Computed values

Crystal & Symmetry & System & Method & Remark & Result \\
\hline
wurtzite AlN & P63mc & O on N's site next to Zr on Al's site, charge 0, spin 1, about Cs symmetry & PBEsol on HSE06 geometries & the ground state is unsure & sum of Al atomic spin populations 0.50 electrons; sum of N atomic spin populations 0.42 electrons; sum of O atomic spin populations 0.12 electrons; sum of Zr atomic spin populations 0.96 electrons \\
sapphire (alumina) & - & Zn–Zn complex (Zn_Al–Zn_Al), charge state +1, total spin 3/2, approximate point group C1 & DD-PBE0 on HSE06 geometries & the ground state is unsure & sum of Al atomic spin populations -0.05 electrons; sum of O atomic spin populations 2.79 electrons; sum of Zn atomic spin populations 0.26 electrons \\